crystal; space group; functional; Hill shear modulus [GPa]; Young's modulus (Voigt–Reuss–Hill average) [GPa]; Poisson's ratio ν_H in the Hill approximation; empirical-model Hv [GPa]; polycrystalline longitudinal sound velocity [km/s]; speed of sound (shear waves, polycrystal) [km/s]
B6As5Sb; Cm; PET-OMAD-S (machine-learned potential); 96.72; 231.3; 0.196; 14.60; 6.859; 4.220